Calculated properties

According to LDA, Sn4SSeTe2 in R-3m (at 6 GPa) has a volume per atom of 25 Å³/atom.

At the BEEF-vdW level, Ca2Pt2Sn in Immm shows a D(E) averaged from about 0.2 eV below to about 0.2 eV above E_F of 0.550 states/eV per atom.

According to HSEsol, Mg3Al3Sb3SO2 in Cm (on the lattice of Cd3Al3Sb3SO2) has a theoretical minimum direct energy gap of 0.491 eV.

According to HSE06, wurtzite MgTe in P63mc (-2% uniaxial strain along [11-20]) has a lowest optical-branch frequency at the BZ center (negative for an imaginary mode) of 40.00 cm⁻¹.